Computed values

At the PBE level, orthorhombic Au4CeSi2 in Cmmm, #65 shows a volume per atom of 19.1 Å³ per atom.